DFT results

According to r²SCAN, Ru₂CaSi₂ (I4/mmm, no. 139) has a total magnetic moment per atom of 0.0 μ_B/atom.